Crystal & System & Functional & Remark & Result \\
\hline
anatase cell of 8 TiO2 units in which lutetium replaces 1 of the titanium atoms and fluorine replaces 1 of the oxygen atoms & lowest arrangement found, stress-free, space group Cmm2, the ideal anatase cell's axes a ≤ b & r2SCAN+rVV10 & not checked against measurements; includes local shifts around the defects & mean polar off-centring of titanium along the a axis 0.000 Å; mean Ti polar displacement along the b axis 0.000 Å; mean Ti polar displacement along the c axis 0.047 Å \\
alpha-quartz SiO2 & complex of silicon-site zirconium and an oxygen interstitial, charge +2, spin 1, about C1 symmetry, nucleus: O with 1 Si at 1.62 Å and 1 Zr at 1.94 Å, 2.62 Å from the atom with the most spin & HSE06 & - & ¹⁷O A-tensor eigenvalue of smallest magnitude -0.98 MHz; oxygen-17 hyperfine interaction tensor eigenvalue with the middle absolute value -1.27 MHz; principal component of A(¹⁷O) with the largest absolute value -7.97 MHz; core spin-polarisation contribution to A_iso(¹⁷O) 1.67 MHz \\
gas-phase abstraction Nb((CH3)3CN)(N(CH3)2)3 + H → Nb(CH3C(CH2)(CH3)N)(N(CH3)2)3 + H2 & - & ωB97X-D3(BJ) & - & entropy change of the reaction at 298 K and 1 bar 43.1 J/(mol K); ZPE correction to ΔH_rxn -13.0 kJ/mol \\
melt-quenched amorphous InGaZnO4 (quench rate 270 K/ps) & O atom (bonded to 1 In, 1 Ga and 1 Zn; 3.28 Å from the defect) at an O vacancy holding two H (charge 0; as two H on metals; the missing O was bonded to 3 Zn; nearest metals Zn at 1.6 Å, Zn at 2.1 Å, Zn at 2.3 Å, Zn at 3.1 Å and In at 3.7 Å) & HSE06 on r2SCAN geometries & such values missed their lab check; a learned potential made the glass & oxygen-17 quadrupolar coupling C_Q 5.38 MHz \\
bare buckled-dimer Ge(100), p(2×2) cell, following hydrogen adsorption to 7.8 × 10¹⁴ cm⁻² & removal of one surface atom as GeH4(g), 1.28 nm² cell & RPBE//r2SCAN+rVV10 & not checked against measurements; a rebuilt layer, which a real surface needn't reach; an upper bound & E_removal (easiest site found, any ligands from the surface) 2.36 eV \\
an extra F atom in amorphous WN & mean over cells & r²SCAN & not checked against measurements; a cell of the glass isn't fully settled; a learned potential made the glass & zero-point correction to the solution energy at the most stable site (from F2 gas) 0.04 eV; zero-point correction to the activation energy of permeation (from F2 gas) 0.03 eV; zero-point correction to the activation energy of diffusion -0.01 eV \\
gas-phase reaction PtMe2(tmeda) → PtMe(tmeda) + Me & tmeda: tetramethylethylenediamine & PBE0-D3(BJ) & - & R(Pt-C_LG) in the reactant, LG = leaving group 2.019 Å; cumulative Wiberg-Mayer bond order of the leaving ligand to the remaining fragment 0.76; relaxed stretching force constant of the bond being broken 268 N/m; Bader fragment charge of the leaving ligand before dissociation -0.27 e; electronic dissociation energy to frozen fragments 369 kJ/mol \\
CH3C(O)NC_ads on rhodium (111) & - & optB88-vdW//rev-vdW-DF2 & the same calculation in rev-vdW-DF2 missed its lab check & energy of formation from CH4(g), NH3(g), H2O(g) and H2(g) 3.19 eV \\